Compound & Space group & Theory & Remark & Alloy formation enthalpy from the I$\bar{4}$2m parent compounds In$_3$GaTe$_4$ and Al$_3$GaTe$_4$ [meV atom⁻¹] \\
\hline
Al1 Ga1 In2 Te4 & I222 & AM05 & doubtful: the cell and its end members may not have kept one structure & 61.36 \\